Simulation summary

Crystal & Symmetry & Case & Functional & Remark & Surface formation energy [J m-2] \\
\hline
cubic Ba$_{2}$CaWO$_{6}$ & - & (110) face, 5.9 Å film & HSE & - & 0.93 \\
trigonal Au$_{6}$GeBi$_{2}$ & #164 & (0001) face, 5.8 Å film & GGA-PBEsol & - & 0.70 \\
orthorhombic Y$_{4}$CN & #74 & (110) face, 10.0 Å film & r2SCAN+rVV10+SOC & doubtful: it includes the strain energy of another functional's geometry & 1.12 \\
IrNi4 & I4/m & (101) surface, 9.0 Å film & LDA & doubtful: it includes the strain energy of another functional's geometry & 3.32 \\
rhombohedral AlNbC$_{2}$ & #166 & (11$\bar{2}$0) face, 6.2 Å film & mBEEF & doubtful: it includes the strain energy of another functional's geometry & 2.52 \\
rhombohedral MgPbS$_{2}$ & #166 & (11$\bar{2}$0) face, 7.8 Å film & r²SCAN & - & 0.42 \\
trigonal TiNi$_{2}$Si$_{6}$ & #164 & (10$\bar{1}$0) face, 9.6 Å film & TM & doubtful: it includes the strain energy of another functional's geometry & 1.77 \\
tetragonal Au$_{2}$PdSn & #119 & (100) face, 6.1 Å film & GGA-PBEsol & - & 1.06 \\
orthorhombic Ag$_{2}$CdSiSe$_{2}$Te$_{2}$ & #42 & (110) face, 12.1 Å film & LDA & doubtful: it includes the strain energy of another functional's geometry & 0.56 \\
tetragonal Hf$_{4}$PdCu & #123 & (110) face, 6.7 Å film & HSE & doubtful: it includes the strain energy of another functional's geometry & 1.98 \\
monoclinic Cd$_{5}$HgTe$_{6}$ & #5 & (100) face, 20.7 Å film & TM & doubtful: it includes the strain energy of another functional's geometry & 0.31 \\
hexagonal Y$_{2}$AuCuSi$_{2}$ & #187 & (11$\bar{2}$0) face, 4.2 Å film & GGA-PBEsol & - & 1.54 \\
YPdAl & Pnma & (001) surface, 7.7 Å film & PET-OMat-S (machine-learned potential) & - & 1.26 \\
MnFe2Co3 & Cmmm & (010) surface, 4.0 Å film & HSE & doubtful: it includes the strain energy of another functional's geometry & 2.04 \\
hexagonal Ti$_{2}$PtNiAl$_{2}$ & #187 & (11$\bar{2}$0) face, 8.7 Å film & HISS & doubtful: it includes the strain energy of another functional's geometry & 2.19 \\
monoclinic Sc$_{4}$TiO$_{4}$Se$_{4}$ & #12 & (001) face, 16.2 Å film & r²SCAN & - & 0.83 \\
triclinic Ag$_{5}$In$_{2}$Sn$_{2}$ & #2 & (010) face, 15.2 Å film & r²SCAN & - & 0.58 \\
monoclinic Cd$_{2}$Zn$_{3}$Se$_{2}$Te$_{3}$ & #8 & (010) face, 8.6 Å film & PBEsol+D3 & doubtful: it includes the strain energy of another functional's geometry & 0.53 \\
WPt3 & Pmmn & (100) surface, 4.5 Å film & r²SCAN & - & 1.92 \\
tetragonal ZrMn$_{2}$B$_{2}$ & #139 & (100) face, 8.4 Å film & HISS & doubtful: it includes the strain energy of another functional's geometry & 1.78 \\
monoclinic Ti$_{2}$TaNb$_{8}$ & #12 & (110) face, 8.6 Å film & LDA & doubtful: it includes the strain energy of another functional's geometry & 2.73 \\
monoclinic Ca$_{2}$W$_{2}$N$_{5}$ & #12 & (001) face, 22.8 Å film & r²SCAN & - & 0.80 \\
tetragonal Sr$_{2}$CoPtO$_{6}$ & #87 & (100) face, 7.9 Å film & r²SCAN & doubtful & 1.08 \\
CuIrS2 & R-3m & (11-20) surface, 14.3 Å film & PET-OMat-S (machine-learned potential) & - & 0.89 \\
Na4HgP2 & R-3m & (11-20) surface, 12.4 Å film & revTPSS & doubtful: it includes the strain energy of another functional's geometry & 0.40 \\
tetragonal Y$_{2}$ScZn & #99 & (110) face, 12.1 Å film & HSE & doubtful: it includes the strain energy of another functional's geometry & 1.06 \\
cubic W$_{4}$AlSe$_{8}$ & #216 & (001) face, 5.1 Å film & PET-MAD-S 1.6 (machine-learned potential) & - & 0.44 \\
Co2Pt2Cu & Imm2 & (010) surface, 5.4 Å film & HISS & doubtful: it includes the strain energy of another functional's geometry & 1.72 \\
monoclinic K$_{3}$BAs$_{2}$ & #15 & (110) face, 6.3 Å film & GGA-PBEsol & - & 0.24 \\
monoclinic Li$_{2}$CaI$_{4}$ & #12 & (110) face, 4.3 Å film & r²SCAN & - & 0.19 \\
tetragonal La$_{2}$YNi & #99 & (110) face, 7.4 Å film & SOGGA & doubtful: it includes the strain energy of another functional's geometry & 0.95 \\
Au4Cu3 & I4/mmm & (100) surface, 4.4 Å film & PET-OMat-S (machine-learned potential) & - & 1.17 \\